Task: estimate the ωB97M-V//ωB97X-D3(BJ) result for the gas-phase reaction HN(CH3)2 + SiCl(OSiH3)3 → HCl + Si(OSiH3)3(N(CH3)2) (second reactant: a molecular model of a chloride; surface modeled: silica) (remark: not checked against measurements).
Answer: reaction Gibbs free energy (T = 200 °C, p = 1 bar) 36.8 kJ mol⁻¹, reaction Gibbs free energy (T = 300 °C, p = 1 bar) 39.0 kJ mol⁻¹ and reaction Gibbs free energy (T = 400 °C, p = 1 bar) 41.1 kJ mol⁻¹